Calculated properties

Crystal, Space group, Case, Theory, Remark, Result
Au6 Mg1 Pd1 (110) surface, No. 69, 11.7-Å-thick slab, PET-OMAD-S (machine-learned potential), -, surface energy 1.03 J/m^2
B4 Zr3, No. 71, "neutral interstitial C, 35 atoms per supercell", r²SCAN+rVV10, -, "near-Fermi-level density of states (DOS, window half-width ≈ 0.4 eV) 0.312 states/eV per atom"
delafossite ScCuO2, R-3m, "(11-20) surface, 9.6 Å film", DFT-HSE06, -, avg. NN distance rNN 1.879 Å; film thickness t from the outermost nuclear positions 7.966 Å; smallest interatomic separation 1.821 Å
Cu1 Ni1 Zr4, No. 97, "substitutional Hf impurity at the Zr site, substituted fraction x = 1/16", DFT-HSE06, "doubtful: the cells may differ in a second way, such as a distortion that only some of them made, so their differences needn't come from the stated change", energy of substitution -0.04 eV
CsO3, P21/c, "(001) surface, 7.7 Å film", DFT-PBEsol, -, calculated lowest direct bandgap 0.699 eV
SrMg2InSn, I4mm, "Na substituting for Sr, 1 in 9", DFT-r2SCAN, -, cell parameter a 4.700 Å; cell parameter along the c axis 12.63 Å; ⟨d⟩ from the doped site to its 16 NNs 3.766 Å; volume change per atom -0.237 %
Ta3MoAs4P4, Cm, "Pb substituting for Ta (next to 5 As, 3 P and 3 Ta), 1 in 9", DFT-PBEsol, -, "near-Fermi-level density of states (DOS, window half-width ≈ 0.4 eV) 0.356 states/eV per atom"
Cl4 Fe1 Pd1, No. 82, "neutral antisite Fe on the Pd sublattice, 24-atom supercell, elemental reference states", DFT-HSE06, doubtful: it includes the strain energy of another functional's geometry, defect formation enthalpy ΔHf -1.74 eV
Ga2 Mn6 Sn4 Y1, No. 191, "substitutional Cd impurity at the Sn site (8-fold site), substituted fraction x = 1/12", DFT-PBEsol, -, cell parameter a 5.279 Å; cell parameter along the c axis 8.663 Å; ⟨d⟩ from the doped site to its 8 NNs 2.850 Å; volume change per atom 0.307 %
Ir1 Pt1 (100) surface, No. 129, 5.5-Å-thick slab, DFT-PBEsol, -, "near-Fermi-level density of states (DOS, window half-width ≈ 0.2 eV) 1.149 states/eV per atom"
In2AlAs3, C2, "(100) surface, 12.6 Å film", HSE12, doubtful: it includes the strain energy of another functional's geometry, surface energy 0.67 J/m^2
Sn3S4Te2, C2/m, -, r²SCAN+D3(BJ), -, "near-Fermi-level density of states (DOS, window half-width ≈ 0.4 eV) 0.126 states/eV per atom; ω_max(Γ) of the simulation cell 309.4 cm^-1"